{"compound": "ZnS", "space_group": "#156", "method": "PBE+D3(BJ)", "formation enthalpy [eV/atom]": -0.87, "lab value": "ZnS (zinc blende, F-43m): formation enthalpy -1.05 eV/atom (298 K)"}
{"compound": "SnNb2S6", "system": "sheet", "method": "DFT-PBE", "remark": "doubtful: it includes the strain energy of another functional's geometry", "formation enthalpy [eV/atom]": -0.69}
{"compound": "LaNbO4", "space_group": "#115", "method": "DFT-PBEsol", "remark": "doubtful: it includes the strain energy of another functional's geometry", "formation enthalpy [eV/atom]": -2.88}
{"compound": "Ag3SiP7", "space_group": "P21/m", "method": "DFT (LDA)", "formation enthalpy [eV/atom]": -0.08}
{"compound": "IrCu2", "space_group": "#164", "method": "vdW-DF-cx", "formation enthalpy [eV/atom]": 0.08}
{"compound": "TiVS4", "space_group": "#164", "method": "DFT-PBE", "remark": "doubtful: it includes the strain energy of another functional's geometry", "formation enthalpy [eV/atom]": -1.14}
{"compound": "Pd2Si3", "space_group": "P-3m1", "method": "SevenNet-l3i5 (machine-learned potential)", "remark": "doubtful: it relaxed to a cell whose proportions differ from the given one's by over 8%", "formation enthalpy [eV/atom]": -0.29}
{"compound": "TiGe", "space_group": "#119", "method": "PBE+SOC", "formation enthalpy [eV/atom]": -0.30}